Simulation summary

DFT-PBE predicts that HfTiN (space group Cmmm) has an average DOS within approximately ±0.4 eV of the Fermi level of 0.487 states/eV per atom.

DFT (LDA) gives Ge_Si^{0} (site 2 of 4) in SnSi4C3Ge2 (space group Cm) (30-atom cell) an average DOS within approximately ±0.4 eV of the Fermi level of 0.133 states/eV per atom.

DFT-PBEsol predicts that v_Co^{0} (next to 6 Co and 8 Fe) in Fe2Co3Ga (space group P4/mmm) (24-atom cell) has an average DOS within approximately ±0.4 eV of the Fermi level of 0.579 states/eV per atom, a spin polarization near E_F of -28.23 %, a total spin magnetic moment of the cell of 35.98 μ_B and a largest on-site spin moment of 2.749 μ_B.

revTPSS gives 1T-HfTe2 (space group P-3m1) an average DOS within approximately ±0.4 eV of the Fermi level of 0.252 states/eV per atom.

rSCAN predicts that Ge_Si in FeB-type TiSi (space group Pnma) (12.5% Ge) has an average DOS within approximately ±0.4 eV of the Fermi level of 0.367 states/eV per atom.

DFT-PBEsol gives FeB-type TiB an average DOS within approximately ±0.4 eV of the Fermi level of 0.547 states/eV per atom.

rev-vdW-DF2 predicts that TiCrC2 (space group R-3m) has an average DOS within approximately ±0.4 eV of the Fermi level of 0.632 states/eV per atom.

DFT (r2SCAN) gives Sc_Zr in cubic CoZrF6 (1 in 4) (remark: doubtful: the cells may be in different spin or electronic states, so their differences needn't come from the stated change) an average DOS within approximately ±0.4 eV of the Fermi level of 0.381 states/eV per atom.

optB88-vdW predicts that AuSn (space group Cmcm) (under -1.5% of biaxial strain in the (11-20) plane) has an average DOS within approximately ±0.4 eV of the Fermi level of 0.349 states/eV per atom.

DFT-PBEsol gives Zn substituting for Cu in SrCuP (space group P63/mmc) (1 in 8) an average DOS within approximately ±0.4 eV of the Fermi level of 0.239 states/eV per atom.

DFT-PBE gives TaNbW2S7O (space group Cm) an average DOS within approximately ±0.4 eV of the Fermi level of 0.361 states/eV per atom.

SCAN predicts that W_Ti in ZrTiSi4 (space group F222) (16.7% W) has an average DOS within approximately ±0.4 eV of the Fermi level of 0.306 states/eV per atom.

DFT-PBEsol predicts that KNa3 (space group Fm-3m) has an average DOS within approximately ±0.4 eV of the Fermi level of 0.521 states/eV per atom, a modulus of rigidity (Hill average) of 2.22 GPa, a VRH-averaged elastic modulus E of 5.97 GPa and a Hill-averaged Poisson ratio of 0.347.

rev-vdW-DF2 gives Y_Lu in LuH2 (space group I4/mmm) (under -2% of biaxial strain in the (001) plane, 1 in 8) an average DOS within approximately ±0.4 eV of the Fermi level of 0.196 states/eV per atom.

rSCAN predicts that Zr2Fe (space group I4/mcm) has an average DOS within approximately ±0.4 eV of the Fermi level of 0.977 states/eV per atom.

SCAN gives Mo_Ta^{0} in TaMo2N3 (space group Pmm2) (24-atom cell) an average DOS within approximately ±0.4 eV of the Fermi level of 0.455 states/eV per atom.

DFT (r2SCAN) gives Si_Ge^{0} (next to 6 Co and 3 Ti) in Ti3Co3Ge2Si (space group P3) (27-atom cell) an average DOS within approximately ±0.4 eV of the Fermi level of 0.667 states/eV per atom.

DFT-PBE gives Zr3Ta2C5 (space group R-3m) an average DOS within approximately ±0.4 eV of the Fermi level of 0.266 states/eV per atom.

DFT (r2SCAN) gives v_Ru^{0} in RuB2 (space group Pmmn) (24-atom cell) an average DOS within approximately ±0.4 eV of the Fermi level of 0.240 states/eV per atom.

DFT-PBE gives a neutral Si vacancy (site 3 of 4) in SnSi4Ge5 (space group Cm) (30-atom cell) an average DOS within approximately ±0.4 eV of the Fermi level of 0.206 states/eV per atom.

r²SCAN+D3(BJ) gives Hf3ZrTe5Se3 (space group Cm) an average DOS within approximately ±0.4 eV of the Fermi level of 0.140 states/eV per atom.

DFT-PBEsol gives FeCo3Ni3Ge (space group P4mm) an average DOS within approximately ±0.4 eV of the Fermi level of 1.008 states/eV per atom, a spin polarization near E_F of -30.94 % and a largest on-site spin moment of 2.507 μ_B.

DFT (r2SCAN) predicts that V2MnFe (space group P4/mmm) (remark: doubtful) has an average DOS within approximately ±0.4 eV of the Fermi level of 0.734 states/eV per atom, a spin polarization near E_F of 24.73 % and a largest on-site spin moment of 1.765 μ_B.

DFT (LDA) gives Mg_Mn in Hf2Mn (space group Fd-3m) (1 in 8) an average DOS within approximately ±0.4 eV of the Fermi level of 1.008 states/eV per atom.

rev-vdW-DF2 predicts that WGeSi (space group I4mm) has an average DOS within approximately ±0.4 eV of the Fermi level of 0.200 states/eV per atom.

AM05 gives RuCuAl4 (space group P4/mmm) an average DOS within approximately ±0.4 eV of the Fermi level of 0.370 states/eV per atom.

DFT-PBE predicts that LaSb2 (space group Cmce) (remark: doubtful) has an average DOS within approximately ±0.4 eV of the Fermi level of 0.404 states/eV per atom.

DFT (LDA) predicts that B_Ge (next to 4 Ge) in SnGe3 (space group Pmn21) (8.33% B) has an average DOS within approximately ±0.4 eV of the Fermi level of 0.161 states/eV per atom.

AM05 predicts that W_Hf in HfTa2NbN4 (space group P-6m2) (1 in 4) has an average DOS within approximately ±0.4 eV of the Fermi level of 0.244 states/eV per atom.

DFT (LDA) gives Nb3Rh (space group Pm-3n) an average DOS within approximately ±0.4 eV of the Fermi level of 0.919 states/eV per atom.

DFT-PBEsol predicts that v_Zr^{0} in HfZrTiN3 (space group P3m1) (24-atom cell) has an average DOS within approximately ±0.4 eV of the Fermi level of 0.315 states/eV per atom.

DFT-PBEsol predicts that ZrWAlC (space group P-6m2) has an average DOS within approximately ±0.4 eV of the Fermi level of 0.506 states/eV per atom.